Calculated properties

Crystal	Space group	Theory	Remark	Formation energy per atom [eV per atom]
trigonal Mg$_6$S$_5$Se	P3m1	DFT (LDA)	-	-1.39
trigonal Sn$_5$SSe$_9$	P3m1	DFT-PBEsol	doubtful: it includes the strain energy of another functional's geometry	-0.36
rhombohedral Mg$_4$SSe$_3$	R3m	MACE-MPA-0 (machine-learned potential)	-	-1.29
orthorhombic AlGaP$_2$	Ima2	revPBE	doubtful: it includes the strain energy of another functional's geometry	-0.53
TlSe-type KInS2	I4/mcm	WC	-	-1.02
BaCaHf2O6	Amm2	vdW-DF-cx	-	-3.68
MgAuN	F-43m	LAK	-	0.41
monoclinic Zr$_3$TaSe$_8$	P2/m	rev-vdW-DF2	doubtful: it includes the strain energy of another functional's geometry	-1.21
Al3B5N8	Pmm2	PET-MAD-S 1.6 (machine-learned potential)	doubtful: it includes the strain energy of another functional's geometry	-1.02
hexagonal Zr$_3$C	P6$_3$22	DFT (r2SCAN)	doubtful: it includes the strain energy of another functional's geometry	-0.48
tetragonal Hf$_2$GeSiO$_8$	I$\bar{4}$	DFT (r2SCAN)	-	-3.18
tetragonal ZrWSe$_8$	P422	WC	doubtful: it includes the strain energy of another functional's geometry	-0.53
GaAl3B4N8	Pmm2	r2SCAN+D3(BJ)	doubtful: it includes the strain energy of another functional's geometry	-0.69
rhombohedral Mn$_5$Ni$_{10}$In$_4$Sb	R$\bar{3}$m	DFT-PBE	-	-0.09
SnVS3Se	P3m1	DFT-PBE	doubtful: it includes the strain energy of another functional's geometry	-0.32
rhombohedral Ca$_3$LaTa$_3$O$_{12}$	R3m	AM05	-	-3.13